First-principles data

GGA-PBEsol predicts that the (001) surface plane of periclase (magnesium oxide) (10.4 Å thick film) has a computed band gap of 3.91 eV. In the lab, bulk MgO (Fm-3m) shows a band gap of 7.7 eV (approximate).

revPBE predicts that the (010) surface plane of CdNa₂Se₄Sn (space group No. 12) (9.9 Å thick film) has a computed band gap of 0.54 eV.